When the gas-phase dissociative electron attachment e⁻ + ScCl3(PMe3) → ScCl3⁻ + PMe3 is calculated with r²SCAN-D4//ωB97X-D3(BJ) (remark: not checked against measurements), the thermochemical threshold at 0 K is -0.24 eV. When the gas-phase dissociative ionization e⁻ + Ti(GeH3)(NMe2)3 → Ti(NMe2)3 + GeH3⁺ + 2 e⁻ is calculated with B2GP-PLYP-D3(BJ)//ωB97X-D3(BJ) (remark: not checked against measurements), the thermochemical threshold at 0 K is 10.74 eV. When the gas-phase dissociative electron attachment e⁻ + Y(NMe2)2(OH) → Y(NMe2)(OH) + NMe2⁻ is calculated with ωB97M-V//ωB97X-D3(BJ) (remark: not checked against measurements), the thermochemical threshold at 0 K is 3.07 eV. When the gas-phase DEA pathway from Ta(NH$_{2}$)$_{5}$ to the fragment anion NH$_{2}$⁻ and its neutral counterpart Ta(NH$_{2}$)$_{4}$ is calculated with CCSD(T)//ωB97X-D3(BJ) (remark: not checked against measurements), the thermochemical threshold at 0 K is 2.92 eV. We ran B2GP-PLYP-D3(BJ)//ωB97X-D3(BJ) on the gas-phase ion-pair formation e⁻ + GaMe2(hmds) → GaMe2⁺ + hmds⁻ + e⁻ (hmds: bis(trimethylsilyl)amido) (remark: not checked against measurements) and found that its thermochemical threshold at 0 K is 7.56 eV. We ran r²SCAN-D4//ωB97X-D3(BJ) on the gas-phase dissociative electron attachment e⁻ + Sb(NCO)3 → Sb(NCO)2⁻ + NCO (remark: not checked against measurements) and found that its thermochemical threshold at 0 K is 1.35 eV. We ran r²SCAN-D4//ωB97X-D3(BJ) on the gas-phase dissociative electron attachment e⁻ + PH(NEt2)2 → PH(NEt2)⁻ + NEt2 (remark: not checked against measurements) and found that its thermochemical threshold at 0 K is 1.80 eV. We ran r²SCAN-D4//ωB97X-D3(BJ) on the gas-phase ion-pair formation e⁻ + Co(CO)2(NO)(thf) → Co(CO)2(thf)⁺ + NO⁻ + e⁻ (thf: tetrahydrofuran) (remark: not checked against measurements) and found that its thermochemical threshold at 0 K is 8.29 eV. We ran CCSD(T)//ωB97X-D3(BJ) on the gas-phase dissociative ionization e⁻ + SnCl2(NEtMe) → SnCl(NEtMe) + Cl⁺ + 2 e⁻ (remark: not checked against measurements) and found that its thermochemical threshold at 0 K is 15.00 eV. We ran PBE0-D3(BJ)//ωB97X-D3(BJ) on the capture of a free electron by vapor-phase BCl$_{2}$(NC$_{4}$H$_{8}$) with dissociation to BCl$_{2}$⁻ + NC$_{4}$H$_{8}$ (ligand: pyrrolidino) (remark: not checked against measurements) and found that its thermochemical threshold at 0 K is 4.05 eV. When the gas-phase dissociative ionization e⁻ + ScCp2(SH) → ScCp(SH) + Cp⁺ + 2 e⁻ is calculated with PBE0-D3(BJ)//ωB97X-D3(BJ) (remark: not checked against measurements), the thermochemical threshold at 0 K is 12.52 eV. We ran ωB97M-V//ωB97X-D3(BJ) on the gas-phase dissociative electron attachment e⁻ + SbH(NEtMe)2 → SbH(NEtMe)⁻ + NEtMe (remark: not checked against measurements) and found that its thermochemical threshold at 0 K is 0.96 eV. When the gas-phase dissociative ionization e⁻ + LaH(iPr)2 → La(iPr)2⁺ + H + 2 e⁻ is calculated with r²SCAN-D4//ωB97X-D3(BJ) (remark: not checked against measurements), the thermochemical threshold at 0 K is 7.24 eV. We ran CCSD(T)//ωB97X-D3(BJ) on the gas-phase dissociative ionization e⁻ + SiCl3(NMe2) → SiCl3 + NMe2⁺ (rearranged) + 2 e⁻ (remark: not checked against measurements) and found that its thermochemical threshold at 0 K is 9.99 eV. We ran CCSD(T)//ωB97X-D3(BJ) on the gas-phase dissociative ionization e⁻ + CoCp(NH3) → CoCp⁺ + NH3 + 2 e⁻ (remark: not checked against measurements; some of this molecule's thresholds have a large triples correction) and found that its thermochemical threshold at 0 K is 8.28 eV. We ran CCSD(T)//ωB97X-D3(BJ) on the gas-phase dissociative electron attachment e⁻ + SiF3(OtBu) → SiF3 + OtBu⁻ (remark: not checked against measurements) and found that its thermochemical threshold at 0 K is 3.72 eV. We ran B2GP-PLYP-D3(BJ)//ωB97X-D3(BJ) on the gas-phase ion-pair formation e⁻ + ScCp2(SiH3) → ScCp2⁺ + SiH3⁻ + e⁻ (remark: not checked against measurements) and found that its thermochemical threshold at 0 K is 6.41 eV. We ran B2GP-PLYP-D3(BJ)//ωB97X-D3(BJ) on electron-impact dissociative ionization of gaseous Mn(OH)(Me-amd) to neutral Mn(OH) and a rearranged Me-amd⁺ cation, with 2 electrons leaving (Me-amd: N,N'-dimethylacetamidinato) (remark: not checked against measurements) and found that its thermochemical threshold at 0 K is 12.07 eV. When the gas-phase ion-pair formation e⁻ + GeMe3(NiPr2) → GeMe2(NiPr2)⁺ + CH3⁻ + e⁻ is calculated with r²SCAN-D4//ωB97X-D3(BJ) (remark: not checked against measurements), the thermochemical threshold at 0 K is 8.62 eV. We ran B2GP-PLYP-D3(BJ)//ωB97X-D3(BJ) on the gas-phase ion-pair formation e⁻ + ZrH(vinyl)3 → Zr(vinyl)3⁺ (rearranged) + H⁻ + e⁻ (remark: not checked against measurements) and found that its thermochemical threshold at 0 K is 8.18 eV. We ran CCSD(T)//ωB97X-D3(BJ) on the gas-phase dissociative electron attachment e⁻ + Si(NMe2)2(OMe) → Si(NMe2)2 + OCH3⁻ (remark: not checked against measurements) and found that its thermochemical threshold at 0 K is 1.38 eV. We ran r²SCAN-D4//ωB97X-D3(BJ) on the gas-phase dissociative ionization e⁻ + AsMe2(NEtMe) → AsMe2 + NEtMe⁺ (rearranged) + 2 e⁻ (remark: not checked against measurements) and found that its thermochemical threshold at 0 K is 7.49 eV. We ran ωB97M-V//ωB97X-D3(BJ) on the gas-phase dissociative electron attachment e⁻ + VPhCl3 → VPhCl2⁻ + Cl (remark: not checked against measurements; far from the other functionals) and found that its thermochemical threshold at 0 K is 0.61 eV. When the gas-phase dissociative ionization e⁻ + Mg(OH)(Me-amd) → Mg(OH) + Me-amd⁺ (rearranged) + 2 e⁻ (Me-amd: N,N'-dimethylacetamidinato) is calculated with PBE0-D3(BJ)//ωB97X-D3(BJ) (remark: not checked against measurements), the thermochemical threshold at 0 K is 12.32 eV. We ran CCSD(T)//ωB97X-D3(BJ) on the gas-phase ion-pair formation e⁻ + Se(NMe2)2 → Se(NMe2)⁻ + NMe2⁺ (rearranged) + e⁻ (remark: not checked against measurements) and found that its thermochemical threshold at 0 K is 6.14 eV. We ran ωB97M-V//ωB97X-D3(BJ) on the gas-phase ion-pair formation e⁻ + MoCl4(thf)2 → MoCl4(thf)⁻ + THF⁺ + e⁻ (thf: tetrahydrofuran) (remark: not checked against measurements) and found that its thermochemical threshold at 0 K is 7.27 eV. When the gas-phase dissociative ionization e⁻ + SnCl2(NMe3) → SnCl(NMe3)⁺ + Cl + 2 e⁻ is calculated with CCSD(T)//ωB97X-D3(BJ) (remark: not checked against measurements), the thermochemical threshold at 0 K is 10.07 eV. We ran CCSD(T)//ωB97X-D3(BJ) on the gas-phase ion-pair formation e⁻ + Ta(NEt)F3 → Ta(NEt)F2⁺ + F⁻ + e⁻ (remark: not checked against measurements) and found that its thermochemical threshold at 0 K is 11.07 eV. We ran CCSD(T)//ωB97X-D3(BJ) on the gas-phase dissociative ionization e⁻ + InH2(NMe2) → InH2 + NMe2⁺ (rearranged) + 2 e⁻ (remark: not checked against measurements) and found that its thermochemical threshold at 0 K is 8.55 eV. When the gas-phase dissociative electron attachment e⁻ + Sb(tBu)Cl2 → Sb(tBu)Cl⁻ + Cl is calculated with r²SCAN-D4//ωB97X-D3(BJ) (remark: not checked against measurements), the thermochemical threshold at 0 K is 2.11 eV. We ran r²SCAN-D4//ωB97X-D3(BJ) on the gas-phase dissociative electron attachment e⁻ + SeCl(NEt2) → Se(NEt2) + Cl⁻ (remark: not checked against measurements) and found that its thermochemical threshold at 0 K is -1.01 eV. We ran CCSD(T)//ωB97X-D3(BJ) on the gas-phase dissociative electron attachment e⁻ + HiPr-fmd → CH3CHNHCHNCH(CH3)2 + CH3⁻ (parent molecule: N,N'-diisopropylformamidine) (remark: not checked against measurements) and found that its thermochemical threshold at 0 K is 3.45 eV.